Computed values

RuTaTe4 (P2/m) | LAK | DOS near EF (about ±0.2 eV): 0.404 states/eV per atom
AuCu4Al5 (Cm) | SCAN | DOS near EF (about ±0.2 eV): 0.210 states/eV per atom